Within PBE0-D3(BJ), the gas-phase reaction Ir(hfac)(C2H4)2 + H2 → IrH(C2H4)2 + Hhfac (hfac: hexafluoroacetylacetonato) (remark: not checked against measurements; the saddle lies below the separated products; oxidative addition wasn't searched) is found to have a one-step barrier height in enthalpy at 298 K with respect to the free reactants of 90.5 kJ mol⁻¹ and a single-step activation entropy from isolated reactants at T = 298 K, p = 1 bar of -102 J/(mol K).